{"compound": "Sr3GeS4", "space_group": "Pmm2", "method": "r2SCAN+rVV10", "E_hull [meV per atom]": 87, "cohesive energy (E_coh) [eV/atom]": 4.66, "D_calc [g/cm^3]": 3.72}
{"compound": "InZn₂Pd₉", "space_group": "P4/mmm, #123", "method": "r2SCAN", "Pd–Pd nearest-neighbor distance [angstrom]": 2.72, "shortest Pd–Zn bond length [angstrom]": 2.72, "shortest Pd–In bond length [angstrom]": 2.79}
{"compound": "Zn₁₆CoSc₂", "space_group": "R3m, #160", "method": "r2SCAN", "heat of formation [eV/atom]": -0.18}
{"compound": "BaCs₄P₆O₁₈", "space_group": "P31c, #159", "method": "r2SCAN", "electron effective mass m* [m0]": 0.51}
{"compound": "TlFr₄Cl₅", "space_group": "I4, #79", "method": "r2SCAN+rVV10", "shortest Tl–Cl bond length [angstrom]": 2.92, "shortest Fr–Cl bond length [angstrom]": 3.47}
{"compound": "Tl₂GeTeO₆", "space_group": "R3, #146", "method": "r2SCAN+rVV10", "electron DOS effective mass [m0]": 3.3, "electron effective density of states (Nc) at 300 K [per cm³]": 1.5e+20, "energy offset of the second conduction band from the first [eV]": 0.78, "m_h* [m0]": 0.62, "hole density-of-states effective mass [m0]": 0.64, "effective density of states in the valence band at 300 K [per cm³]": 1.3e+19}
{"compound": "maricite-type VMgAgO₄", "method": "HSE06", "computed direct gap E_g^dir [eV]": 3.92, "computed band gap including spin-orbit coupling [eV]": 3.77}
{"compound": "SrHBr", "space_group": "P4/nmm, #129", "method": "r2SCAN", "bulk modulus [GPa]": 36}